At the r²SCAN level, V3CP (No. 63) shows a pressure coefficient dω/dp of the highest optical phonon of 3.7 cm-1/GPa, a Grüneisen parameter of the highest-frequency mode of 1.14, a minimum Grüneisen coefficient of vibrational modes with wavenumbers of at least 50 cm-1 of 0.66 and an elastic bulk modulus of 233 GPa.

According to r2SCAN+U, CrInSbO6 (No. 102) has an rms atomic displacement of indium per Cartesian direction at 298 K of 0.063 Å, an rms atomic displacement of chromium per Cartesian direction at 298 K of 0.056 Å, an rms atomic displacement of antimony per Cartesian direction at 298 K of 0.054 Å and an rms atomic displacement of oxygen per Cartesian direction at 298 K of 0.075 Å.

At the r²SCAN level, SrBaSi (No. 62) (temperature: 300 K) shows a lattice thermal conductivity along the a axis within a single 100 nm grain of 0.87 W/(m·K), a lattice thermal conductivity along the b axis within a single 100 nm grain of 1.1 W/(m·K) and a lattice thermal conductivity along the c axis within a single 100 nm grain of 0.96 W/(m·K).

At the r2SCAN+rVV10 level, MgSb4Te7 (P-3m1) (at 300 K) shows a third- to second-order force ratio F3/F2 in percent at classical thermal displacements of 21, a percentage contribution of four-phonon processes to the scattering of heat-carrying phonons of 8 and an off-diagonal contribution to lattice thermal conductivity in percent of 15.

According to r2SCAN+U, RbMoS2O8 (No. 147) has a square root of the c-axis mean-square displacement (MSD) of O at 298 K of 0.140 Å and a u_rms of O perpendicular to c at 298 K of 0.118 Å.

At the r2SCAN+U level, CrSnAsO6 (P42nm) shows an average Cr vibrational frequency ωav of 322 cm-1, an average Sn vibrational frequency ωav of 219 cm-1, an average As vibrational frequency ωav of 306 cm-1 and an average O vibrational frequency ωav of 501 cm-1.

At the r²SCAN level, Ba5Pt2O9 (P321) (at 300 K) shows a 50% quantile of the κL-weighted phonon frequency distribution for a 100 nm grain size of 43 cm-1 and a 90% quantile of the κL-weighted phonon frequency distribution for a 100 nm grain size of 163 cm-1.

At the r2SCAN+SOC level, p-type carriers in Sc2O3 (No. 167) (remark: The holes are so heavy that they may hop rather than move in bands, which the calculation assumes) shows a Seebeck coefficient S at T = 900 K and doping concentration 1e+18 cm⁻³ of 924 μV/K, a Seebeck coefficient S at T = 900 K and doping concentration 1e+19 cm⁻³ of 726 μV/K, a Seebeck coefficient S at T = 900 K and doping concentration 1e+20 cm⁻³ of 528 μV/K and a Seebeck coefficient S at T = 900 K and doping concentration 1e+21 cm⁻³ of 329 μV/K.

According to HSE06+SOC, electrons in Pt2Si (P-62m) has a Seebeck coefficient S at T = 300 K and doping concentration 1e+18 cm⁻³ of 8 μV/K, a Seebeck coefficient S at T = 300 K and doping concentration 1e+19 cm⁻³ of 8 μV/K, a Seebeck coefficient S at T = 300 K and doping concentration 1e+20 cm⁻³ of 8 μV/K and a Seebeck coefficient S at T = 300 K and doping concentration 1e+21 cm⁻³ of 9 μV/K.

At the r2SCAN+U level, NiFe2P2O8 (No. 14) (temperature: 300 K) shows a frequency at 50% cumulative lattice thermal conductivity of 67 cm-1 and a frequency at 90% cumulative lattice thermal conductivity of 154 cm-1.

According to r²SCAN, InZn7La2 (No. 115) has an electrical resistivity along the a axis at 300 K of 32 μΩ·cm and a resistivity ρc at T = 300 K of 50 μΩ·cm.

At the r2SCAN+rVV10 level, Bi2Se2S (No. 166) (temperature: 600 K) shows a lattice thermal conductivity κL in the a direction of 1.6 W/(m·K) and a lattice thermal conductivity along [010] of 1.6 W/(m·K).

According to r2SCAN+rVV10, BaAu2SiSe3S (P1) (at 300 K) has a 50% quantile of the κL-weighted phonon frequency distribution for a 100 nm grain size of 30 cm-1 and a 90% quantile of the κL-weighted phonon frequency distribution for a 100 nm grain size of 72 cm-1.

According to r2SCAN+rVV10 and r2SCAN, SnInF3 (No. 8) has an elastic constant C11 of 21.1 GPa, an elastic constant C12 of -8.4 GPa, an elastic constant C13 of 8.2 GPa, an elastic constant C22 of 57.6 GPa, an elastic constant C23 of 7.7 GPa and an elastic constant C33 of 14.5 GPa.

At the r2SCAN+U level, AlFeSr2O6 (No. 123) (temperature: 300 K) (remark: metallic, and in good metals electrons carry most of the heat; the lattice part leaves out scattering by electrons, so may be too high) shows a lattice thermal conductivity κL of 7.3 W/(m·K), a lattice thermal conductivity without isotope scattering of 7.3 W/(m·K), a κph with boundary scattering for 100 nm grains of 5.6 W/(m·K), a lattice component of thermal diffusivity of 2.4 mm²/s, a volumetric specific heat at constant volume of 3.03 MJ/(m³ K) and a heat-capacity-weighted phonon–phonon linewidth in per cent of frequency of 2.3.

At the HSE06 level, electrons in Sc2W3O12 (Pbcn) shows a Seebeck coefficient S at T = 900 K and doping concentration 1e+18 cm⁻³ of -734 μV/K, a Seebeck coefficient S at T = 900 K and doping concentration 1e+19 cm⁻³ of -535 μV/K, a Seebeck coefficient S at T = 900 K and doping concentration 1e+20 cm⁻³ of -338 μV/K and a Seebeck coefficient S at T = 900 K and doping concentration 1e+21 cm⁻³ of -147 μV/K.